DFT results

When the recoil ejection of F from the surface of reconstructed amorphous HfO2 with F (kick along the outward normal to the F atom, which has 2 F-Hf bonds to the surface and lies 1.66 Å below the highest atom, 1.19 nm² cell at 0 K, one trajectory after a recoil of 10.02 eV) is calculated with r²SCAN molecular dynamics (remark: a learned potential made the glass), the surface-normal KE of F (t = 55.55 fs) is 1.87 eV and the surface-normal KE of F (t = 68.13 fs) is 1.65 eV.
When the recoil ejection of F from the surface of α-Al2O3(0001) fluorinated with 15.3 bridging F per nm² (kick 50° from the outward normal at a random open azimuth to the F atom, which has 2 F-Al bonds to the surface and is outermost, 1.37 nm² cell at 0 K, one trajectory after a recoil of 13.18 eV) is calculated with r²SCAN molecular dynamics, the surface-normal KE of F (t = 7.28 fs) is 4.45 eV, the surface-normal KE of F (t = 15.13 fs) is 3.93 eV, the surface-normal KE of F (t = 23.52 fs) is 3.62 eV, the surface-normal KE of F (t = 31.73 fs) is 2.82 eV, the surface-normal KE of F (t = 42.78 fs) is 2.00 eV and the surface-normal KE of F (t = 53.5 fs) is 1.57 eV.
When the recoil ejection of F from the surface of fluorinated anatase TiO2(001), with 4.7 terminal F per nm² (kick along the outward normal to the F atom, which has 1 F-Ti bond to the surface and is outermost, 1.28 nm² cell at 0 K, one trajectory after a recoil of 7.188 eV) is calculated with r²SCAN molecular dynamics, the surface-normal KE of F (t = 6.54 fs) is 5.73 eV, the surface-normal KE of F (t = 14.17 fs) is 3.85 eV, the surface-normal KE of F (t = 23.44 fs) is 2.46 eV, the surface-normal KE of F (t = 32.68 fs) is 1.73 eV, the surface-normal KE of F (t = 47.93 fs) is 1.16 eV and the surface-normal KE of F (t = 62.62 fs) is 0.96 eV.